Simulation summary

C₇H₅ONS (P2₁) by r2SCAN+rVV10 -> average atomic basin volume of carbon from Bader analysis 10.1 Å³, average atomic basin volume of hydrogen from Bader analysis 5.8 Å³, average atomic basin volume of oxygen from Bader analysis 13.6 Å³, average atomic basin volume of nitrogen from Bader analysis 13.3 Å³, average atomic basin volume of sulfur from Bader analysis 31.3 Å³
LaMg₁₁Zn (C2/m) by DFT (r2SCAN) -> average atomic basin volume of lanthanum from Bader analysis 29.7 Å³, average atomic basin volume of magnesium from Bader analysis 15.5 Å³, average atomic basin volume of zinc from Bader analysis 60.9 Å³
Y₃Au₂Ge₄ (C2/m) by DFT (r2SCAN) -> average atomic basin volume of yttrium from Bader analysis 16.1 Å³, average atomic basin volume of gold from Bader analysis 26.9 Å³, average atomic basin volume of germanium from Bader analysis 22.5 Å³
LiLaTl₂ (Fm3̄m) by DFT (r2SCAN) -> average atomic basin volume of lithium from Bader analysis 4.4 Å³, average atomic basin volume of lanthanum from Bader analysis 24.9 Å³, average atomic basin volume of thallium from Bader analysis 39.2 Å³
Ba₄N₂BrCl (R3̄m) by r2SCAN+rVV10 -> average atomic basin volume of barium from Bader analysis 27.5 Å³, average atomic basin volume of nitrogen from Bader analysis 21.5 Å³, average atomic basin volume of bromine from Bader analysis 38.0 Å³, average atomic basin volume of chlorine from Bader analysis 33.2 Å³
C₂₂H₂₄N₂O₆ (P1̄) by r2SCAN+rVV10 -> average atomic basin volume of carbon from Bader analysis 7.7 Å³, average atomic basin volume of hydrogen from Bader analysis 6.0 Å³, average atomic basin volume of oxygen from Bader analysis 16.9 Å³, average atomic basin volume of nitrogen from Bader analysis 11.4 Å³
Na₃Tl₃VI₈ (R3̄m) by r2SCAN+U+rVV10 -> average atomic basin volume of sodium from Bader analysis 10.2 Å³, average atomic basin volume of thallium from Bader analysis 33.6 Å³, average atomic basin volume of vanadium from Bader analysis 14.1 Å³, average atomic basin volume of iodine from Bader analysis 50.5 Å³
Sc₂NiPt₃Si₄ (P4̄m2) by DFT (r2SCAN) -> average atomic basin volume of scandium from Bader analysis 11.1 Å³, average atomic basin volume of nickel from Bader analysis 12.8 Å³, average atomic basin volume of platinum from Bader analysis 24.8 Å³, average atomic basin volume of silicon from Bader analysis 11.7 Å³
Mg(OH)F (Pnma) by DFT (r2SCAN) -> average atomic basin volume of magnesium from Bader analysis 4.6 Å³, average atomic basin volume of oxygen from Bader analysis 15.1 Å³, average atomic basin volume of hydrogen from Bader analysis 2.0 Å³, average atomic basin volume of fluorine from Bader analysis 14.3 Å³
Sr4Mg3Ag (P4/mmm) by DFT (r2SCAN) -> average atomic basin volume of strontium from Bader analysis 24.7 Å³, average atomic basin volume of magnesium from Bader analysis 45.9 Å³, average atomic basin volume of silver from Bader analysis 42.5 Å³
BaCu₂GaSe₄ (I4̄2m) by DFT (r2SCAN) -> average atomic basin volume of barium from Bader analysis 25.6 Å³, average atomic basin volume of copper from Bader analysis 17.0 Å³, average atomic basin volume of gallium from Bader analysis 13.9 Å³, average atomic basin volume of selenium from Bader analysis 29.9 Å³
Ca₂Ni₂GeSi (P4mm) by DFT (r2SCAN) -> average atomic basin volume of calcium from Bader analysis 14.8 Å³, average atomic basin volume of nickel from Bader analysis 14.8 Å³, average atomic basin volume of germanium from Bader analysis 27.4 Å³, average atomic basin volume of silicon from Bader analysis 25.7 Å³
SrIr₂Zn₃ (Cmcm) by DFT (r2SCAN) -> average atomic basin volume of strontium from Bader analysis 19.3 Å³, average atomic basin volume of iridium from Bader analysis 23.6 Å³, average atomic basin volume of zinc from Bader analysis 15.0 Å³
Ta₄VS₈ (P6₃/mmc) by DFT (r2SCAN) -> average atomic basin volume of tantalum from Bader analysis 13.1 Å³, average atomic basin volume of vanadium from Bader analysis 10.1 Å³, average atomic basin volume of sulfur from Bader analysis 21.6 Å³
Rb₃OsCl₈ (P6₃mc) by r2SCAN+rVV10 -> average atomic basin volume of rubidium from Bader analysis 28.0 Å³, average atomic basin volume of osmium from Bader analysis 13.0 Å³, average atomic basin volume of chlorine from Bader analysis 30.9 Å³
chlorothiazide form I (C₇H₆O₄N₃S₂Cl) by r2SCAN+rVV10 -> average atomic basin volume of carbon from Bader analysis 9.7 Å³, average atomic basin volume of hydrogen from Bader analysis 4.2 Å³, average atomic basin volume of oxygen from Bader analysis 17.6 Å³, average atomic basin volume of nitrogen from Bader analysis 15.7 Å³, average atomic basin volume of sulfur from Bader analysis 5.5 Å³, average atomic basin volume of chlorine from Bader analysis 29.2 Å³